First-principles data

PET-OMAD-S (machine-learned potential) gives Ag₄Mg₂Sr (space group I4/mmm) a bulk modulus B of 55 GPa. MACE-MPA-0 (machine-learned potential) gives MgHfGa6 (space group P4/mmm) a bulk modulus B of 76 GPa. DFT-PBEsol predicts that AgPt₂Ta (space group P4/mmm) has a bulk modulus B of 229 GPa. DFT-PBEsol predicts that ordered InP₀.₂₅Sb₀.₇₅ (space group Amm2) has a bulk modulus B of 47 GPa. PET-MAD-S 1.6+D3(BJ) (machine-learned potential) predicts that Zn₃Hg₂CdS₆ (space group P3m1) has a bulk modulus B of 67 GPa. DFT-PBEsol predicts that RbPS₂ (space group Cc) has a bulk modulus B of 13 GPa. PET-OMat-S (machine-learned potential) predicts that Li₂CaSiSTe₃ (space group Cm) has a bulk modulus B of 24 GPa. DFT-PBEsol gives AlCrBi₂O₆ (space group R3) a bulk modulus B of 143 GPa.